| formula | symmetry | theory | V/N [A^3/atom] |
|---|---|---|---|
| BClBrI | P21/m | SCAN+rVV10 | 31.8 |
| hexagonal Nb₂PtAl₃ | P6₃/mmc, no. 194 | DFT (PBEsol) | 15.4 |